Computed values

Q: What does HSE06 give for the (100) facet of AlB₅N₆ [C2, No. 5] (7.9 Å film)?
A: The electron affinity is 4.2 eV.

Task: estimate the PBEsol result for the (001) facet of YLF (F₄LiY) (10.7 Å film).
Answer: electron affinity 1.7 eV

Task: estimate the TM result for the (010) facet of RbS₂Sb [P1̄, No. 2] (9.2 Å film).
Answer: electron affinity 2.9 eV

Task: estimate the sX-LDA result for a 2D slab of PtS₂ [Pbca, No. 61] (3 layers).
Answer: electron affinity 4.0 eV